At the DFT-r2SCAN level, orthorhombic TaW5Nb (Fmm2) shows a volumetric mass density of 17.26 g cm⁻³, a mean NN distance of 2.737 Å, an a-axis lattice constant of 3.194 Å, a b-axis length of 4.532 Å, a lattice constant c of 31.71 Å and an avg. NN distance at the Nb site (8 neighbors) of 2.793 Å.
At the DFT-r2SCAN level, orthorhombic Nb2P3 (Cmcm) shows a volumetric mass density of 5.745 g cm⁻³, a mean NN distance of 2.511 Å, an a-axis lattice constant of 3.196 Å, a b-axis length of 24.06 Å, a lattice constant c of 4.191 Å and a mean first-shell distance at the P site of 2.526 Å.
At the DFT-r2SCAN level, Sc4NiPd2Zn (R-3m) shows a volumetric mass density of 6.133 g cm⁻³, a mean NN distance of 2.779 Å, an a-axis lattice constant of 4.629 Å, a lattice constant c of 22.62 Å and an avg. NN distance at the Ni site (8 neighbors) of 2.787 Å.
At the DFT-r2SCAN level, cubic Cd4Ga6O12S (I-43m) shows a volumetric mass density of 4.861 g cm⁻³, a mean NN distance of 1.934 Å, an a-axis lattice constant of 9.070 Å and an avg. NN distance at the Cd site (3 neighbors) of 2.202 Å.
According to DFT-PBEsol, monoclinic Ba2LuGaAu2Te6 (C2/m) has a volumetric mass density of 7.947 g cm⁻³, a mean NN distance of 2.898 Å, an a-axis lattice constant of 14.57 Å, a b-axis length of 4.333 Å, a lattice constant c of 11.13 Å and a conventional unit cell angle β of 93.70 °.
According to DFT-PBEsol, PbTe (P63/mmc) has a volumetric mass density of 6.700 g cm⁻³, a mean NN distance of 3.137 Å, an a-axis lattice constant of 5.433 Å, a lattice constant c of 6.492 Å and an avg. NN distance at the Pb site (4 neighbors) of 3.164 Å. As measured, PbTe (Fm-3m) has a density of 8.16 g/cm³ (300 K).
According to DFT-PBEsol, Pd5AuAgIn5 (Cm) has a volumetric mass density of 9.769 g cm⁻³, a mean NN distance of 2.733 Å, an a-axis lattice constant of 9.532 Å, a b-axis length of 5.591 Å, a lattice constant c of 9.001 Å and a conventional unit cell angle β of 90.57 °.
According to DFT-r2SCAN, monoclinic Cs3SnSb3 (Cm) has a volumetric mass density of 4.606 g cm⁻³, a mean NN distance of 3.332 Å, an a-axis lattice constant of 19.12 Å, a b-axis length of 4.422 Å, a lattice constant c of 7.592 Å and a conventional unit cell angle β of 97.48 °.